Calculated properties

r²SCAN+rVV10 gives In(101)/β-gallia-structured Ga2O3(010) a metal–substrate distance of 2.13 Å.
r²SCAN+rVV10 predicts that Li(110) on LiF(001) (rock salt structure) has a metal–substrate distance of 2.19 Å.
r²SCAN+rVV10 predicts that Ru(0001) on Nb2O5(110) (B-type pentoxide structure) has a metal–substrate distance of 2.09 Å.
r²SCAN+rVV10 predicts that Mo(110)/Sr-ended SrZrO3(010) has a metal–substrate distance of 2.43 Å.
r²SCAN+rVV10 gives TiAl(101)/Ca-ended CaTiO3(010) a metal–substrate distance of 2.30 Å.
r²SCAN+rVV10 gives CuPd(110)/baddeleyite-structured HfO2(001) a metal–substrate distance of 1.68 Å.
r²SCAN+rVV10 gives TiAl(101)/IrO2(100) a metal–substrate distance of 0.59 Å.
r²SCAN+rVV10 predicts that CuZn(110)/TiC(110) has a metal–substrate distance of 1.86 Å.
r²SCAN+rVV10 gives Ag(111)/NaCl(110) a metal–substrate distance of 2.85 Å.
r²SCAN+rVV10 gives Pd(001) on Si-ended La2SiO5(010) (X1 oxyorthosilicate structure) a metal–substrate distance of 1.84 Å.
r²SCAN+rVV10 gives Ru(0001)/Ta-ended Ta2AlC(0001) a metal–substrate distance of 2.28 Å.
r²SCAN+rVV10 predicts that Cu(111)/Sn-ended SrSnO3(010) has a metal–substrate distance of 1.72 Å.
r²SCAN+rVV10 predicts that Rh(001)/LiF(110) has a metal–substrate distance of 2.36 Å.
r²SCAN+rVV10 predicts that TiN(001)/rutile-structured SiO2(100) has a metal–substrate distance of 2.76 Å.
r²SCAN+rVV10 gives Pt3Sn(111)/WO3(001) a metal–substrate distance of 2.06 Å.
r²SCAN+rVV10 predicts that RuAl(110)/Pt2Si(101) has a metal–substrate distance of 1.89 Å.